First-principles data

* GaTaB4 (space group Pmmm, orthorhombic): DFT (PBE) DOS(E_F) 0.218 states/eV per atom, Hill-averaged shear modulus G_H 118.8 GPa, Hill-averaged Young's modulus 301.6 GPa
* TaV2RuCN3 (space group P3m1): DFT (PBEsol) DOS(E_F) 0.600 states/eV per atom
* RuTaC2 (space group P-6m2, hexagonal), at 3 GPa: RPBE DOS(E_F) 0.678 states/eV per atom, mean magnitude of the group velocity on the Fermi surface 2.336 10⁵ m/s
* VMoSi2 (space group Cmmm, orthorhombic), on the lattice of TiVSi2: DFT (PBE) DOS(E_F) 0.830 states/eV per atom, mean magnitude of the group velocity on the Fermi surface 4.653 10⁵ m/s
* Sn3Ge5 (space group Cm): r2SCAN meta-GGA DOS(E_F) 0.037 states/eV per atom
* Sc3B2N5 (space group C2/m, monoclinic): DFT-LDA DOS(E_F) 0.112 states/eV per atom
* FeCo2Ni3 (space group C2/m), at 5 GPa: DFT-LDA DOS(E_F) 1.193 states/eV per atom, spin polarization around the Fermi energy -68.60 %, maximum atom-resolved spin moment 2.489 μ_B
* ZnRhNiSi (space group F-43m, cubic), at 6 GPa: SCAN DOS(E_F) 0.468 states/eV per atom, mean magnitude of the group velocity on the Fermi surface 6.949 10⁵ m/s
* PbSiGe2 (space group P3m1, trigonal), at 4.5 GPa: TPSS DOS(E_F) 0.208 states/eV per atom, mean magnitude of the group velocity on the Fermi surface 4.652 10⁵ m/s
* SnCdCu2O4 (space group P-3m1, trigonal), at 5 GPa: DFT (PBEsol) DOS(E_F) 0.365 states/eV per atom, spin polarization around the Fermi energy -43.70 %, maximum atom-resolved spin moment 0.161 μ_B
* RuCoSi2Ge2 (space group R-3m, rhombohedral): DFT (PBEsol) DOS(E_F) 0.313 states/eV per atom
* SnMoSe2S2 (space group P3m1): r2SCAN+rVV10 DOS(E_F) 0.217 states/eV per atom
* Ni6CoMn (space group P4/mmm, tetragonal), -1.6% biaxial strain in the (001) plane: DFT (PBEsol) (remark: doubtful) DOS(E_F) 1.114 states/eV per atom
* RuSi2 (space group Fm-3m), on the lattice of CoSi2: DFT (PBEsol) DOS(E_F) 0.669 states/eV per atom, elastic modulus C11 346.2 GPa, elastic modulus C12 385.1 GPa, elastic modulus C44 -37.23 GPa
* Cu6PtPd (space group Fm-3m, cubic): WC DOS(E_F) 0.409 states/eV per atom
* 1T-niobium(IV) telluride (space group P-3m1, trigonal): PBE+D3(BJ) DOS(E_F) 0.663 states/eV per atom, mean magnitude of the group velocity on the Fermi surface 4.606 10⁵ m/s
* ReSnS2Se2 (space group P3m1, trigonal): DFT-LDA DOS(E_F) 0.519 states/eV per atom
* NiPtCoCu (space group Pmmm, orthorhombic), -1.5% biaxial strain in the (100) plane: DFT-LDA DOS(E_F) 1.358 states/eV per atom, mean magnitude of the group velocity on the Fermi surface 2.657 10⁵ m/s, spin polarization around the Fermi energy -57.92 %, maximum atom-resolved spin moment 1.574 μ_B, E(ε) − E(0) 4.234 meV per atom, direction-averaged in-plane stress σ_ip (positive for tension) -4.270 GPa
* Ni2GeSi (space group Pmc21, orthorhombic): DFT (PBE) DOS(E_F) 0.283 states/eV per atom
* VPbCO (space group P3m1, trigonal), +0.75% shear strain between [1-100] and [0001]: DFT (PBEsol) DOS(E_F) 0.199 states/eV per atom, mean magnitude of the group velocity on the Fermi surface 5.228 10⁵ m/s, E(ε) − E(0) 0.022 meV per atom, τ 0.050 GPa
* RuNiGa2 (space group P4/mmm), +4.5% shear strain between [100] and [001]: revPBE DOS(E_F) 0.361 states/eV per atom, mean magnitude of the group velocity on the Fermi surface 5.318 10⁵ m/s, E(ε) − E(0) 6.973 meV per atom, τ 3.428 GPa
* CoFeSb4 (space group P2/m, monoclinic): DFT (PBEsol) DOS(E_F) 0.430 states/eV per atom, spin polarization around the Fermi energy 13.08 %, maximum atom-resolved spin moment 0.578 μ_B
* Ga2STe2 (space group R3m, rhombohedral): PBE+D3(BJ) DOS(E_F) 0.383 states/eV per atom
* Cd3MnO4 (space group Pm-3m, cubic): DFT (PBE) (remark: not the ground state) DOS(E_F) 0.113 states/eV per atom, spin polarization around the Fermi energy 86.30 %, maximum atom-resolved spin moment 4.466 μ_B
* Co3Ti3SiGe2 (space group P-62m, hexagonal): DFT (PBE) DOS(E_F) 0.889 states/eV per atom, spin polarization around the Fermi energy 5.49 %, maximum atom-resolved spin moment 0.219 μ_B
* AlGaMn2Ge2 (space group P4mm, tetragonal): DFT (PBEsol) DOS(E_F) 0.637 states/eV per atom, spin polarization around the Fermi energy -68.91 %, maximum atom-resolved spin moment 1.716 μ_B
* Ta4C3N (space group Fmm2, orthorhombic): DFT (PBE) DOS(E_F) 0.618 states/eV per atom
* Ni4Pd2PtMn (space group Pmmm, orthorhombic): LDA (VWN) DOS(E_F) 1.580 states/eV per atom, spin polarization around the Fermi energy -48.66 %, maximum atom-resolved spin moment 3.406 μ_B
* AuSbS2 (space group C2/m, monoclinic), at 4 GPa: PBE+D3(BJ) (remark: doubtful) DOS(E_F) 0.314 states/eV per atom, mean magnitude of the group velocity on the Fermi surface 7.037 10⁵ m/s
* CoTe (cobalt monotelluride) (space group P63/mmc, hexagonal), +1.5% biaxial strain in the (0001) plane: PBE+SOC DOS(E_F) 0.880 states/eV per atom
* CoSb6Te2 (space group P-62m, hexagonal), at 4 GPa: DFT-LDA (remark: doubtful) DOS(E_F) 0.623 states/eV per atom
* Te (tellurium) (space group Pm-3m, cubic), -2.4% biaxial strain in the (001) plane: DFT-LDA (remark: doubtful) DOS(E_F) 0.554 states/eV per atom